InZnSc$_2$ (Fm$\bar{3}$m, No. 225) by DFT-HSE06 → atomic volume 21 Å³/atom
ScLuLa$_6$O$_2$ (Fm$\bar{3}$m, No. 225) by DFT-PBEsol → ΔE$_f$ -1.2 eV per atom